Crystal	Symmetry	Method	Result
Ta2W5Mo	Pbam	r2SCAN meta-GGA	permittivity at 633 nm (ε1) -2.9; permittivity at 633 nm (ε2) 23
CaCuP2	Cmcm	r2SCAN meta-GGA	width of hyperbolic range 1.47 eV; mean interband ε2 from 800 to 2500 nm 8.9
Ni2SbTe	P-6m2	r2SCAN meta-GGA	permittivity at 633 nm (ε1) -7.4; permittivity at 633 nm (ε2) 15
Hg3YCs2F12	R-3m, #166	r2SCAN meta-GGA	electrons per atom (filled shells, F 2p) 5.7; band centre from the Fermi level (filled shells, F 2p) -2.54 eV